[optB88-vdW//rev-vdW-DF2] RhCl(CO)* → RhCl* + CO* on Rh(111) precovered with 4.0 I atoms/nm², periodic surface cell of 1.01 square nanometres (remark: this method puts whole depositions too far uphill): reaction energy relative to isolated adsorbed species, without coadsorbate interactions = 0.22 eV
[rev-vdW-DF2] the reaction SiHF2* → SiF2* + H* on Si-terminated MnP-type RhSi(011) (axes b < a < c) (remark: not checked against measurements): reaction energy relative to isolated adsorbed species, without coadsorbate interactions = -0.21 eV